First-principles data

## α-cristobalite SiO2(101) with 4.9 single silanols per nm², etch step (*O)SiF(CH3)2 + H2O(g) → *OH + SiF(CH3)2(OH)(g) (H2O breaking the last Si-O back bond), 1.63 nm² cell
r2SCAN+rVV10 results
highest occupied level of the slab (before the step, relative to vacuum): -7.69 eV
lowest unoccupied level of the slab (before the step, relative to vacuum): -1.24 eV
change in the cell's outward dipole (at the transition state, from the surface before the step): -0.42 e Å

## surface-hydroxylated m-ZrO₂(-111) (4.5 OH_br/nm²), surface Zr atom (bonded to 8 O; 1.9 Å below the adsorbate-free surface's top heavy atom) beside intact adsorbed CF3COOH, adsorbate coverage of 0.75 per nm²
PBEsol ΔSCF on r2SCAN+rVV10 geometries results
remark: its lab check passed, but had no case like this; at best metastable, as a reacted form is lower; a bond of the surface opens; less sure for a transition metal in a compound
core-level Zr 3d5/2 binding-energy shift (relative to the substrate's own line): 0.19 eV

## an O vacancy with added 2 H near the interface of monoclinic HfO2(001) on amorphous SiO2, 2.5 Å into the monoclinic HfO2 from interface 1
TASK results
remark: one site in one model; a metastable level in HSE06; the same calculation in HSE06 missed its lab check
transition level above valence band of monoclinic HfO2 (+2/+1): 4.20 eV
transition level above valence band of monoclinic HfO2 (+1/0): 2.13 eV
transition level above valence band of monoclinic HfO2 (0/-1): 5.05 eV
transition level above valence band of monoclinic HfO2 (-1/-2): 4.83 eV

## alpha-Al₂O₃ [R-3c, rhombohedral], Ge substituting for Al complexed with C substituting for O, global-minimum configuration found for each charge state
DD-r2SCAN results
remark: not checked against measurements
transition level above valence band (0/-1): 5.74 eV
pressure coefficient of the transition level's height above the valence band (0/-1): 13 meV/GPa
pressure coefficient of the transition level's depth below the conduction band (0/-1): 38 meV/GPa